* NbPtAu (space group Cmcm): r2SCAN meta-GGA ⟨ε2^inter⟩ (800–2500 nm) 31